Calculated properties

When the aqueous conversion of C4H5O5⁻ (singlet, protonated at alcohol O and carboxyl O) to C4H5O5⁻ (singlet, closed by a hydrogen bond from an acidic OH to another of its oxygens, protonated at alcohol O and carboxyl O) (ligand, in any protonation state: L-malate) is calculated with ωB97M-V/SMD//B3LYP-D4 with 12 explicit outer waters and a learned potential's vibrations (remark: not checked against measurements; unsure by about 10 kJ/mol), the standard Gibbs energy change at 25 °C is 3.0 kJ/mol.
We ran r2SCAN+rVV10 on rescaled rev-vdW-DF2 geometries on outward diffusion of O at the Si-terminated hexagonal MoSi2(10-11) surface (the most weakly bound atom of an adsorbed layer of 5.6 O atoms/nm² (4 per cell), with the others left on the surface, from its most stable site up to 2.15 Å deep to that on the surface) (remark: not checked against measurements; the saddle leads to a state with a displaced host atom; not the effective barrier, as the route passes a lower minimum that would trap the atom) and found that its energy of the saddle point relative to the starting site (without zero-point energy) is 0.12 eV.
We ran HSE on Bi(Ga) in Ga₇AlAs₈ in F-43m (atomically ordered alloy, substitution at the 4a Wyckoff site, 4 neighbouring As atoms, average site–As distance 2.46 Å) (remark: unreliable, as a larger cell changes the relaxation energy greatly) and found that its relaxation energy (hole capture at charge 0) is 0.17 eV and its mean phonon energy (hole capture at charge 0) is 21 meV.
When Ge on Al's site next to Sc on Al's site in wurtzite AlN in P63mc (in its lowest form at each charge) is calculated with DD-r2SCAN (remark: not checked against measurements), the relaxation volume (charge -1, Fermi level at the valence band top) is 14.6 Å³, the relaxation volume (charge -1, Fermi level at the conduction band bottom) is 7.6 Å³, the slope of the formation energy with tensile biaxial strain in the (001) plane (charge -1, Fermi level at the valence band top) is -350 meV/%, the slope of the formation energy with tensile strain under uniaxial stress along [100] (charge -1, Fermi level at the valence band top, minimum over orientations) is -139 meV/% and the slope of the formation energy with tensile strain under uniaxial stress along [100] (charge -1, Fermi level at the valence band top, maximum over orientations) is -118 meV/%.
We ran r2SCAN with semicore states on an O atom (bonded to 4 Zn at 1.89 to 1.97 Å) in amorphous GaZnO_x (Ga/Zn = 1/2) (pristine, quenched model 6) (remark: such values missed their lab check; a learned potential made the glass) and found that its quadrupole coupling C_Q of ¹⁷O is -1.82 MHz.
When Ti(Ga) in zincblende GaP in F-43m (charge -1, spin 1, about Td symmetry, nucleus: Ti with 4 P at 2.45 Å, part of the defect and with the most spin) is calculated with PBEsol on HSE06 geometries, the net spin on the atom (in its Voronoi cell) is 1.372 electrons.
When the reaction N2H4* → 2 NH2* on Ir(111) precovered with 1.9 hfac per nm² (1.61 nm² cell, hfac: hexafluoroacetylacetonate) is calculated with RPBE//rev-vdW-DF2 (remark: the barrier may be too low, as DFT didn't follow the whole path), the activation barrier from the adsorbed reactant is 0.41 eV.
We ran HSE06 on r2SCAN geometries on an H atom (of a hydroxyl; nearest O at 0.981 and 1.69 Å; its O has Ga at 1.96 Å (which has 5 O), Zn at 2.11 Å (5 O)) at interstitial H (charge -1; as a hydroxyl; nearest metals Ga at 2.5 Å, Zn at 2.7 Å, Ga at 2.8 Å, Zn at 2.9 Å and In at 2.9 Å) in amorphous InGaZnO_x (In/Ga/Zn molar ratio 1/3/6) (remark: such values missed their lab check, which had only other elements; a learned potential made the glass; metals trap two of the electrons, and in HSE06 such forms are almost never as stable as charge +1; includes a lasting rearrangement of the glass) and found that its quadrupole coupling C_Q of ²H is 0.238 MHz and its field-gradient asymmetry η is 0.04.
When the band of the Mo-C stretch of CH3 bonded to Mo (one mode per cell) at the reacting site after the step O-MoCl4* + AlMe3 → O-MoMeCl3* + AlMe2Cl (earlier: MoCl5 binds at O-H and loses Cl as HCl) on α-cristobalite SiO2(101) with 4.9 single silanols per nm² (1.6 nm² cell) is calculated with rev-vdW-DF2 (remark: not checked against measurements; the product may have lower forms), the infrared intensity (per cell, field normal to the surface) is 9.7 km/mol.
When a Ga atom (bonded to 4 O at 1.84 to 1.87 Å) (the higher in coupling of 2 such) in amorphous GaZnO_x (Ga/Zn = 1/1) (pristine, quenched model 7) is calculated with r2SCAN with semicore states (remark: such values missed their lab check; a learned potential made the glass), the quadrupole coupling C_Q of ⁷¹Ga is 17.7 MHz.
We ran HSE06 on r2SCAN geometries on Sb substituting for As at the As core of a 30° Shockley partial in GaAs in F-43m (Burgers vector 1/6⟨112⟩, line along ⟨110⟩, glide plane (111), core structure: glide set, with its core atoms paired along the line, one defect per 16.0 Å of line) (remark: the same calculation in r2SCAN missed its lab check in Si) and found that its binding energy to the dislocation (positive if they attract, charge 0) is 0.24 eV.
When a (001)-oriented polar orthorhombic ZrO₂ film (space group Pca2_1) between two short-circuited NiAl(110) electrodes (8-cation-layer monodomain film, abrupt interfaces, CsCl-type NiAl electrodes strained to match, cubic fluorite as the polarization reference) is calculated with PBEsol with a finer k-mesh on r2SCAN+rVV10 geometries (remark: the same calculation in r2SCAN+rVV10 missed its lab check; the electrode is strained by up to 7.8%; an electrode reconstructed; includes any change in the interface's bonding), the change in the electron barrier on polarization switching (pointing away from the electrode minus toward it) is 0.21 eV.
We ran r2SCAN+rVV10 on the reaction Ga (adatom) + In (top layer) → Ga (top layer) + In (adatom) (incorporation of an adatom) on adsorbate-free InAs(110) (periodic surface cell, 1.57 nm²) and found that its mean length of the Ga atom's bonds to the host (as an adatom) is 2.81 Å and its mean length of the Ga atom's bonds to the host (in the top layer) is 2.42 Å.
We ran PBE0-D3(BJ) on r2SCAN+rVV10 geometries on one He atom in amorphous SnO₂ network (lowest-energy interstitial site of one cell, centre 1.52 Å from the nearest pristine host atom, shortest contact with the host He···O 2.33 Å) (remark: not checked against measurements; a learned potential made the glass; bonds of the glass change) and found that its solution energy (from the free gas, negative if bound) is 0.25 eV.
When In at the bcc Mo Σ13 (431)[-111] symmetric tilt boundary (solute on the Mo site 2.3 Å away from the interface plane, boundary area of 1.01 nm² per solute atom) is calculated with r²SCAN (remark: this method missed its lab check), the segregation energy from a substitutional site in bulk Mo (negative if bound) is -0.18 eV.
We ran HSE on a P substitutional on Si paired with a vanadium substitutional on Si in 4H-SiC in P6₃mc (4H structure, defect charge 0, electron spin 1, pair of quasicubic Si lattice sites, roughly C1 symmetry) and found that its net spin on all the C atoms is 0.01 electrons, its net spin on all the P atoms is 0.01 electrons, its net spin on all the Si atoms is 0.10 electrons and its net spin on all the V atoms is 1.87 electrons.